DFT results

crystal & space group & case & experiment & functional & theoretical band gap E$_{g}$ [eV] \\
\hline
AlGaInP$_{3}$ & P3m1 & - & - & HSE06@PBE & 1.94 \\
wurtzite AlN & P6$_{3}$mc & at p = 5 GPa & AlN (P63mc) at ambient pressure: band gap = 6.1 eV & PBEsol & 4.27 \\
AgGa$_{2}$NaS$_{4}$ & C2/m & at p = 1 GPa & - & PBE & 0.99 \\
FeMnNi$_{3}$Pd$_{3}$ & P-4m2 & -0.5% strain applied along the [110] axis & - & PBE & 0.00 \\
Mo2Zr2TiN5 & R-3m & - & - & PBE & 0.00 \\
Ta4GaTe4Se4 & F-43m & - & - & LAK & 0.00 \\
As$_{2}$S$_{3}$ & C2/m & at the lattice parameters of As$_{2}$Se$_{3}$ & unstrained As2S3 (amorphous, glass): band gap = 2.5 eV & GW (G0W0@PBE) & 1.17 \\
W3MoS4Te4 & Pm & +1% uniaxial strain along [010] & - & LDA & 0.00 \\
ordered W$_{0.25}$Mo$_{0.75}$S$_{1.25}$Se$_{0.75}$ & Cm & (100) biaxial strain, ε = +1.6% & - & GFN1-xTB (tight binding) & 1.27 \\
WN & P63/mmc & -4.5% biaxial strain in the (0001) plane, other dimensions held & - & PBEsol & 0.00 \\
Pb4S3Se & I4/mmm & - & - & HSE06 & 0.65 \\
RuNi & P4/mmm & on the lattice of RuIr & - & WC & 0.00 \\